Computed values

Calculations on a surface Si atom (bonded to 3 Si, and to C of the adsorbate; 0.4 Å below the adsorbate-free surface's top heavy atom) beside intact adsorbed Pt(MeCp)Me3 on clean Si(100)-p(2×2) surface with asymmetric dimers (0.85 nm⁻² coverage) with r2SCAN ΔSCF on r2SCAN+rVV10 geometries (remark: its lab check passed, but had no case like this; partly dissociated, with a bond stretched by over 18%; at best metastable, as a reacted form is lower) yield a BE(Si 2p3/2) relative to E_vac of the surface prior to adsorption (single-line experimental calibration) of 104.33 eV, an EB(Si 2p3/2) − EB(substrate Si 2p3/2) of 0.09 eV, a Si 2p3/2 initial-state shift vs. the substrate line of -0.01 eV and a Si 2p3/2 core-level shift from the substrate line (final-state part only) of 0.10 eV.

With PBEsol ΔSCF on r2SCAN+rVV10 geometries, we obtain for a surface Si atom (bonded to 4 O; 2.3 Å below the surface's top heavy atom; one of 4 alike) of low-cristobalite SiO2(101) covered with OCH3 at an areal density of 4.9 nm⁻² (remark: its lab check passed, but had no case like this) a Si 2p3/2 CEBE (vs. vacuum, calibrated to one measured line) of 107.23 eV and an EB(Si 2p3/2) − EB(substrate Si 2p3/2) of -0.16 eV.